compound; symmetry; functional; total magnetic moment per atom [μB per atom]
ZnB2S4; I-4; r2SCAN; 0.00